r2SCAN+rVV10 predicts that GeSn₃S₇Te (P3m1) (at the lattice parameters of HfSn₃S₇Te) has a density of states within about 0.4 eV of the Fermi level of 0.156 states/eV per atom.
DFT-HSE06 gives Cu₁₃Pd₂ (P1̄) (biaxial ε∥ = +1.5%, (001) plane) a density of states within about 0.4 eV of the Fermi level of 0.243 states/eV per atom.
DFT-PBEsol predicts that TaLi₂O₃ (C2/m) (ordered, space group Immm) has a density of states within about 0.4 eV of the Fermi level of 0.190 states/eV per atom and an energy relative to the C2/m order of -19.32 meV/atom.
DFT-HSE06 predicts that Y₂AsSb (P3m1) has a density of states within about 0.4 eV of the Fermi level of 0.114 states/eV per atom.
DFT-PBEsol predicts that Ni3GeSi2 (Pmm2) has a density of states within about 0.4 eV of the Fermi level of 0.299 states/eV per atom.
M06-SX predicts that NbHf₃Se₈ (P6̄m2) has a density of states within about 0.4 eV of the Fermi level of 0.183 states/eV per atom.
DFT-PBEsol predicts that Mn2CoSi3 (Cmmm) (+1.5% uniaxial strain along [100]) has a density of states within about 0.4 eV of the Fermi level of 0.680 states/eV per atom, a largest spin moment on one atom of 1.610 μB and a uniaxial stress, positive in tension of 3.825 GPa.
DFT (LDA) predicts that Al₆NbTi (Cmmm) has a density of states within about 0.4 eV of the Fermi level of 0.331 states/eV per atom.
DFT-HSE06 gives PbPt₆Ta (Amm2) (biaxial ε∥ = +1%, (100) plane) a density of states within about 0.4 eV of the Fermi level of 0.369 states/eV per atom.
DFT-PBEsol gives Bi₂RuO₆ (C2/m) (biaxial ε∥ = +1.6%, (100) plane) a density of states within about 0.4 eV of the Fermi level of 0.355 states/eV per atom, an energy relative to the unstrained cell of 4.700 meV/atom and a mean in-plane stress, positive in tension of 3.789 GPa.
DFT-r2SCAN gives AgNiCoSb₄ (C2/m) a density of states within about 0.4 eV of the Fermi level of 0.511 states/eV per atom.
DFT-PBEsol gives Co₈Ir₃Fe₃ (Cmmm) (-1.5% strain applied along the [010] axis) a density of states within about 0.4 eV of the Fermi level of 1.321 states/eV per atom, a spin polarisation near the Fermi level of -18.27 %, a largest spin moment on one atom of 2.516 μB, an energy relative to the unstrained cell of 1.540 meV/atom and a uniaxial stress, positive in tension of -2.753 GPa.
rev-vdW-DF2 predicts that Ru₂SiGe (P3m1) (remark: doubtful) has a density of states within about 0.4 eV of the Fermi level of 0.218 states/eV per atom.
DFT-PBEsol gives Cu₄Ni (P4₂/m) (4 GPa) a density of states within about 0.4 eV of the Fermi level of 0.486 states/eV per atom.
mBEEF gives MnMg₆As₂ (P6̄2c) (remark: not the ground state) a density of states within about 0.4 eV of the Fermi level of 0.449 states/eV per atom, a spin polarisation near the Fermi level of -57.47 % and a largest spin moment on one atom of 4.015 μB.
BEEF-vdW predicts that CuPt₆Cr (P4/mmm) (P4/mmm configuration, 33% heteroatomic pairs) has a density of states within about 0.4 eV of the Fermi level of 1.031 states/eV per atom, a spin polarisation near the Fermi level of 25.53 % and a largest spin moment on one atom of 2.289 μB.
DFT-r2SCAN predicts that FeZr₄N₂ (Cmcm) (spin-restricted) has a density of states within about 0.4 eV of the Fermi level of 0.487 states/eV per atom.
HSE06+D3(BJ) predicts that TaSn3S8 (P-3m1) (-1.5% biaxial strain in the (0001) plane, other dimensions held) has a density of states within about 0.4 eV of the Fermi level of 0.119 states/eV per atom.
DFT-HSE06 predicts that Al₄InFe₇ (P3̄m1) has a density of states within about 0.4 eV of the Fermi level of 0.315 states/eV per atom, a spin polarisation near the Fermi level of -41.09 % and a largest spin moment on one atom of 3.036 μB.
vdW-DF-C09 gives W₄TaS₉Te (R3m) a density of states within about 0.4 eV of the Fermi level of 0.157 states/eV per atom.
HLE17 gives SnCdAg₂Se₃Te (Ama2) a density of states within about 0.4 eV of the Fermi level of 0.373 states/eV per atom.
TM predicts that InRuO3 (Pnma) (on the lattice of YRuO3) has a density of states within about 0.4 eV of the Fermi level of 0.463 states/eV per atom, a spin polarisation near the Fermi level of -55.33 % and a largest spin moment on one atom of 0.791 μB.
DFT (LDA) gives Pb₄Pd₇NiHf₄ (P4̄3m) a density of states within about 0.4 eV of the Fermi level of 0.468 states/eV per atom.
DFT-r2SCAN predicts that RhIrMn₃S₈ (Cm) (4 GPa) has a density of states within about 0.4 eV of the Fermi level of 0.168 states/eV per atom, a spin polarisation near the Fermi level of 51.50 % and a largest spin moment on one atom of 4.298 μB.
DFT (LDA) predicts that Ga₅OsU (P4/mmm) has a density of states within about 0.4 eV of the Fermi level of 0.853 states/eV per atom and a largest spin moment on one atom of 1.358 μB.
DFT-PBEsol gives PdSiTe (Pca2₁) (biaxial ε∥ = +3%, (100) plane) (remark: doubtful: the average over energy may be far from the value at the Fermi level itself, and can even change the other way) a density of states within about 0.4 eV of the Fermi level of 0.229 states/eV per atom.
OFR2 gives Pb₅Ir₂ (C2/c) (at the lattice parameters of Ir₂In₅) a density of states within about 0.4 eV of the Fermi level of 0.528 states/eV per atom.
DFT-PBEsol gives Cu₃Cr (I4/mmm) (at the lattice parameters of CrAl₃) a density of states within about 0.4 eV of the Fermi level of 0.451 states/eV per atom, a shear modulus (Hill average) of 33.98 GPa, a Young's modulus (Hill average) of 85.52 GPa, a largest spin moment on one atom of 3.446 μB and a Poisson's ratio (Hill average) of 0.258.
r2SCAN+rVV10 predicts that BiCrTe₂ (R3̄m) has a density of states within about 0.4 eV of the Fermi level of 0.301 states/eV per atom and a largest spin moment on one atom of 3.180 μB.
DFT-r2SCAN gives MoPd9Au2 (I4/mmm) a density of states within about 0.4 eV of the Fermi level of 0.941 states/eV per atom.
DFT-HSE06 predicts that GaSb (Pa3̄) (biaxial ε∥ = -0.8%, (111) plane) has a density of states within about 0.4 eV of the Fermi level of 0.082 states/eV per atom.
DFT-PBEsol gives AlPd₂Ge (P2₁/c) a density of states within about 0.4 eV of the Fermi level of 0.266 states/eV per atom, a shear modulus (Hill average) of 51.27 GPa, a Young's modulus (Hill average) of 137.2 GPa, a Poisson's ratio (Hill average) of 0.338, a longitudinal speed of sound in a polycrystal of 4.994 km/s and a transverse speed of sound in a polycrystal of 2.472 km/s.